With r²SCAN, we obtain for YAgInSn (Pmmm) an electric field gradient (EFG) Vzz at yttrium nuclei of -1.47 ×10²¹ V/m², a quadrupole asymmetry parameter for yttrium of 0.46, an electric field gradient (EFG) Vzz at silver nuclei of 1.59 ×10²¹ V/m², a quadrupole asymmetry parameter for silver of 0.69, an electric field gradient (EFG) Vzz at indium nuclei of 10.7 ×10²¹ V/m² and a quadrupole asymmetry parameter for indium of 0.64.
Calculations on SrZnAsCl (R-3m) with r2SCAN+rVV10 yield a mean Sr Bader volume of 18.7 Å^3, a mean Zn Bader volume of 15.8 Å^3, a mean As Bader volume of 31.1 Å^3 and a mean Cl Bader volume of 34.2 Å^3.
With r²SCAN, we obtain for Sr4Au2N (I4/mmm) an absorptive part of the interband relative permittivity at 3 eV of 4.1 and an absorptive part of the interband relative permittivity at 5 eV of 5.1.
With r2SCAN+rVV10, we obtain for CuMn2InSe4 (I-42m) a conduction-band effective mass parallel to the ab plane of 0.24 m0 and an effective electron mass in the c direction of 0.33 m0.